Simulation summary

MgAl₂O₄ spinel (Fd3̄m); r2SCANh; highest Γ-point phonon frequency including LO-TO splitting 867 cm⁻¹
Ag₂MoO₄ (Fd3̄m); revPBE; highest Γ-point phonon frequency including LO-TO splitting 830 cm⁻¹
rock-salt EuS; BEEF-vdW (remark: the same as without the splitting, since it is a metal in BEEF-vdW); highest Γ-point phonon frequency including LO-TO splitting 177 cm⁻¹; vs expt.: zone-centre LO phonon = 278 cm⁻¹ (cubic, 2 K, IR measurement)
RuO₂ (P4₂/mnm); PBE+D3 (remark: the same as without the splitting, since it is a metal in PBE+D3); highest Γ-point phonon frequency including LO-TO splitting 698 cm⁻¹
KV₄O₁₀ (Cmcm); r2SCAN+U, harmonic (remark: the same as without the splitting, since it is a metal in r²SCAN+U); highest Γ-point phonon frequency including LO-TO splitting 1079 cm⁻¹
rock-salt EuSe; rev-vdW-DF2 (remark: the same as without the splitting, since it is a metal in rev-vdW-DF2); highest Γ-point phonon frequency including LO-TO splitting 145 cm⁻¹; vs expt.: zone-centre LO phonon = 189 cm⁻¹ (cubic, 2 K, IR measurement)
rock-salt LiCl (Fm3̄m); revPBE; highest Γ-point phonon frequency including LO-TO splitting 371 cm⁻¹; wavenumber of the LO mode at the zone centre 371 cm⁻¹; vs expt.: zone-centre LO phonon = 398 cm⁻¹ (derived from TO frequency and measured dielectric constants, Lyddane-Sachs-Teller relation)
kyawthuite (BiSbO₄); BLYP; highest Γ-point phonon frequency including LO-TO splitting 678 cm⁻¹